Simulation summary

bulk Si (Fd-3m) containing S_Si defects at a site fraction of 0.781% (3.9×10²⁰ cm⁻³), periodic charge-neutral doping, pristine r2SCAN lattice constants, SOC not included by LAK on r2SCAN geometries (remark: not checked against measurements; its carriers are neither clearly free nor bound) => calculated mean energy of the in-gap impurity band above the valence band maximum 1.00 eV, calculated minimum energy E_min of the impurity-derived gap states (vs. VBM) 0.70 eV, calculated in-gap impurity band top (VBM = 0) 1.10 eV, occupancy of the in-gap impurity band 96 %, degree of localisation on S of the impurity band in the gap 14 %, weight of the in-gap impurity band on the neighbors of S 36 %